{"formula": "1.5% biaxially compressed SiO2/Si(001)", "case": "Si atom (bonded to 4 Si at 2.34 to 2.56 Å; 2.1 Å from the defect's centre; 6.3 Å into the Si from the interface) at a Si vacancy (charge -2; 7.7 Å into the Si from the interface) in a stack", "xc": "PBEsol ΔSCF on HSE06 geometries", "remark": "atoms' shifts narrowly missed their lab check; one small model of the interface; the frozen core made Si's shifts 12% too large in test molecules", "core-level Si 2p binding-energy shift (relative to the mean line inside the Si without the defect) [eV]": -0.82, "initial-state part of the Si 2p shift (relative to the mean line inside the Si without the defect) [eV]": -0.70, "final-state (screening) part of the Si 2p shift (relative to the mean line inside the Si without the defect) [eV]": -0.12}
{"formula": "splitting of SiH4* into SiH3* and H* on Si-terminated RhSi(011) in the MnP structure type, indexed with b < a < c, precovered by 15.2 Si per square nanometre", "case": "1.58 nm² cell", "xc": "rev-vdW-DF2", "remark": "not checked against measurements", "reaction energy (each species adsorbed separately) [eV]": -0.92}